We ran r2SCAN+rVV10 on a free-standing (011) film of 6 cation layers cut from polar orthorhombic (Pca21) ZrO2 (polar axis c, with 1 × (OH⁻ added on the positive face and H⁺ added on the negative face) per 38 Å² cell) (remark: not checked against measurements) and found that its surface stress component parallel to the 5.27 Å lattice vector (positive = tensile) is -0.05 N/m, its surface stress component perpendicular to the 5.27 Å axis (positive in tension) is 3.61 N/m and its magnitude of the shear component of the surface stress along the 5.27 Å axis is 0.14 N/m.